Calculated properties

Within PBE+D3(BJ), TiMo2VS8 (space group P-6m2, No. 187) is found to have a V/N of 17.3 Å3/atom.
GeSiO4 (space group I-4, No. 82) (+1.5% biaxial strain parallel to (110)) was studied in rigid-ion Morse (force field) (remark: doubtful), where its average in-plane stress (tensile positive) equals 1.535 GPa.
iron (space group Fm-3m, No. 225) was studied in PBEsol (remark: doubtful), where its C44 equals 267.0 GPa, its Poisson's ratio ν_H in the Hill approximation equals 0.252, its speed of sound (longitudinal, polycrystalline) equals 7.803 km/s, its v_t (polycrystal) equals 4.490 km/s and its θ_D^el equals 692.6 K. In the lab, Fe (Im-3m) shows a Poisson's ratio of 0.28 (welded). In the lab, Fe (bcc, Im-3m) shows a longitudinal speed of sound of 5800 m/s. In the lab, Fe (cubic) shows a transverse speed of sound of 3.23 km/s (0 K). In the lab, Fe (phase not stated) shows a Debye temperature of 470 K (mostly from low-temperature calorimetry).
Within PBE, TaSbS5 (space group I4mm, No. 107) is found to have a formation enthalpy of -0.18 eV atom⁻¹.
Sc3GaN4 (space group R-3m, No. 166) (lattice fixed to that of Sc3InN4) was studied in PBEsol, where its bulk modulus K equals 157 GPa.
InGa2BN4 (space group Cm, No. 8) (under 5 GPa pressure) was studied in PBEsol, where its CBM effective mass equals 0.21 mₑ.
Within PET-OMAD-S (machine-learned potential), Al2In2NAs2Sb (space group Pmm2) is found to have a bulk modulus K of 68 GPa.
Within PET-OMat-S (machine-learned potential), YSc7N8 (space group P2/m, No. 10) (-1.5% biaxial strain parallel to (001)) is found to have a V/N of 11.7 Å3/atom.
Within MACE-MPA-0 (machine-learned potential), Zn4SSeTe2 (space group P3m1, No. 156) is found to have a lowest zone-center optical phonon frequency (negative if imaginary) of 31.13 cm⁻¹.
delta′-niobium nitride (-0.5% biaxial strain parallel to (0001)) was studied in PBE, where its DOS near E_F (about ±0.2 eV) equals 0.193 states/eV per atom, its mean carrier speed at the Fermi energy equals 4.693 10⁵ m/s, its energy relative to the unstrained structure equals 1.253 meV/atom and its average in-plane stress (tensile positive) equals -3.768 GPa.
KInPI (space group R3m, No. 160) was studied in PBEsol, where its formation enthalpy equals -0.64 eV atom⁻¹.
Within PBE0, NaBiF2Br2 (space group P4mm, No. 99) is found to have a theoretical E_g of 3.18 eV.
Within PET-OMAD-S (machine-learned potential), RbC8 (space group Fddd) (+2.4% uniaxial strain along [010]) is found to have an energy relative to the unstrained structure of 13.29 meV/atom and a uniaxial stress σ (positive in tension) of 13.20 GPa.
Within LDA, B4N3As (space group P-6m2, No. 187) (lattice fixed to that of B4N3P) is found to have a hole eff. mass (directional harmonic avg.) of 0.095 mₑ.
CdMnTe2 (space group R-3m, No. 166) was studied in MACE-MPA-0 (machine-learned potential), where its V/N equals 26.7 Å3/atom.
BaSrZrSnO6 (space group Pmmm, No. 47) was studied in MACE-MPA-0 (machine-learned potential), where its formation enthalpy equals -2.85 eV atom⁻¹.
SrPbTi2O6 (space group I-42m, No. 121) was studied in r²SCAN+rVV10 (remark: doubtful: it includes the strain energy of another functional's geometry), where its formation enthalpy equals -3.10 eV atom⁻¹.
Within PBEsol, zinc-blende ZnS (space group F-43m) (+2% uniaxial strain along [111]) is found to have a lowest zone-center optical phonon frequency (negative if imaginary) of 270.6 cm⁻¹.
Within HSE06, Hf2ZrTiO8 (space group P2, No. 3) (+1.6% uniaxial deformation along [001], cell otherwise fixed) is found to have a theoretical E_g^dir of 4.502 eV.
Within PET-OMAD-S (machine-learned potential), Sr2BN2Cl (space group R-3m) is found to have a formation enthalpy of -1.55 eV atom⁻¹.
Within LDA, RuCoNi2Si8 (space group P4mm, No. 99) (-4.5% biaxial strain parallel to (100)) is found to have a DOS near E_F (about ±0.4 eV) of 0.296 states/eV per atom.
SbSc3O6 (space group R3, No. 146) was studied in PBEsol, where its formation enthalpy equals -2.99 eV atom⁻¹.
Within PBEsol, monoclinic GaAlO3 (space group C2/m, No. 12) is found to have a CBM effective mass of 0.31 mₑ.
Within SevenNet-0 (machine-learned potential), Hf2ZrNbN4 (space group P2/m, No. 10) (+1.2% biaxial strain parallel to (001)) is found to have a V/N of 11.8 Å3/atom.